GGA-PBEsol run on orthorhombic MgAg2SiS4 (space group Pmn2_1, no. 31) finished: polycrystalline transverse sound velocity = 2.100 km/s, Debye temperature derived from elastic moduli = 255.6 K
PET-OMAD-S (machine-learned potential) run on monoclinic Ga2AlSbTe3 (space group Cm, no. 8) (remark: without LO-TO splitting) finished: top zone-centre optical mode = 356 1/cm
r²SCAN run on tetragonal CsK2SbO4 (space group I-42m, no. 121), at 5 GPa finished: total (electronic + ionic) dielectric constant = 7
PET-OMAD-S (machine-learned potential) run on trigonal BaTiTa2O8 (space group P-3m1, no. 164), on the lattice of BaTiV2O8 finished: lowest Γ-point phonon frequency excluding acoustic modes (imaginary reported as negative) = -126.5 1/cm
r²SCAN run on cubic Au4InPd7 (space group P-43m, no. 215) finished: mean atomic volume = 19 A^3/atom
GGA-PBEsol run on rhombohedral Sc2SeO (space group R-3m, no. 166) finished: electronic DOS in a window of about ±0.4 eV centered on the Fermi energy = 0.323 states/eV per atom, largest normal-mode wavenumber at the simulation cell's Brillouin-zone center = 387.6 1/cm
HSE run on tetragonal Y2BiO2 (space group I4/mmm, no. 139), +1.2% biaxial strain in the (100) plane finished: electronic DOS in a window of about ±0.2 eV centered on the Fermi energy = 0.099 states/eV per atom, ΔE vs. the undeformed cell = 1.387 meV per atom, direction-averaged in-plane stress σ_ip (positive for tension) = 1.341 GPa
PET-OMat-S (machine-learned potential) run on AuSn2In (space group I-4m2) finished: mean atomic volume = 25 A^3/atom